crystal & space group & functional & remark & structural energy difference relative to the C2221 form [meV/atom] \\
\hline
fluorite-type silicon(IV) oxide & - & LDA & - & 893.4 \\
ice VIII (dihydrogen monoxide) & - & MACE-MPA-0+D3(BJ) (machine-learned potential) & - & 22.52 \\
Y3TaO7 & Cmme & GGA-PBE & doubtful: it includes the strain energy of another functional's geometry & 248.5 \\
BaTiO3 & Amm2 & GGA-PBEsol & doubtful: it includes the strain energy of another functional's geometry & -7.16 \\